Calculated properties

DFT-r2SCAN gives Co2NiGe2 (R3m) (at 8 GPa) a lowest optical phonon at the zone centre (negative if imaginary) of 144.9 cm⁻¹.
DFT-PBEsol gives ordered ZrIn0.5Al0.5 (I-4m2) a lowest optical phonon at the zone centre (negative if imaginary) of 102.7 cm⁻¹, a resistivity from phonons at 300 K (in the basal plane) of 61.12 μΩ cm, a resistivity from phonons at 300 K (along c) of 31.02 μΩ cm, an electron-phonon coupling constant λ of 0.385 and an electrons' mean free path at 300 K of 5.284 nm.
DFT-PBEsol gives InAlPSb (Pmm2) (at 0.5 GPa) a lowest optical phonon at the zone centre (negative if imaginary) of 61.94 cm⁻¹, a mean lattice thermal conductivity at 300 K of 17.68 W/(m K) and a mean lattice thermal conductivity at 300 K with a single isotope of each element of 17.81 W/(m K).
PET-MAD-S 1.6+D3(BJ) (machine-learned potential) gives Li2CdSiSe2Te2 (Fmm2) a lowest optical phonon at the zone centre (negative if imaginary) of 44.98 cm⁻¹.
DFT (LDA) gives L10 CoPt (P4/mmm) a lowest optical phonon at the zone centre (negative if imaginary) of 169.5 cm⁻¹.
PET-OMat-S (machine-learned potential) predicts that Ba2CuSeO6 (Fm-3m) has a lowest optical phonon at the zone centre (negative if imaginary) of -69.31 cm⁻¹.
PET-OMat-S (machine-learned potential) predicts that PdAuAgSn (I-4m2) (remark: doubtful: it relaxed to a cell whose proportions differ from the given one's by over 8%) has a lowest optical phonon at the zone centre (negative if imaginary) of 83.31 cm⁻¹.
Hartree-Fock gives Mg4ZnCdSe6 (C2/m) a lowest optical phonon at the zone centre (negative if imaginary) of -65.01 cm⁻¹.
DFT (LDA) predicts that zinc telluride (P6_422) (+0.75% uniaxial strain along [0001]) has a lowest optical phonon at the zone centre (negative if imaginary) of 35.75 cm⁻¹.
DFT-PBEsol gives BaGeAs2O8 (C2/m) a lowest optical phonon at the zone centre (negative if imaginary) of 53.60 cm⁻¹.
DFT-PBEsol gives YSc2InN (P4/mmm) a lowest optical phonon at the zone centre (negative if imaginary) of 113.0 cm⁻¹, a resistivity from phonons at 300 K (in the basal plane) of 22.93 μΩ cm, a resistivity from phonons at 300 K (along c) of 22.49 μΩ cm, an electron-phonon coupling constant λ of 0.178 and an electrons' mean free path at 300 K of 9.707 nm.
DFT-PBEsol gives CaMg2NAs (P4/mmm) a lowest optical phonon at the zone centre (negative if imaginary) of -60.27 cm⁻¹.
DFT-r2SCAN predicts that NiPdZn10 (C2/m) has a lowest optical phonon at the zone centre (negative if imaginary) of 89.68 cm⁻¹.
DFT-r2SCAN gives HfCoZn (Cmcm) a lowest optical phonon at the zone centre (negative if imaginary) of 122.0 cm⁻¹.
DFT-r2SCAN predicts that MgScPtAu (F-43m) (on the lattice of MgScPtCu) has a lowest optical phonon at the zone centre (negative if imaginary) of 85.34 cm⁻¹.
rVV10 gives ordered PtS0.75Se1.25 (P3m1) (+1% biaxial strain in the (0001) plane) a lowest optical phonon at the zone centre (negative if imaginary) of 25.61 cm⁻¹.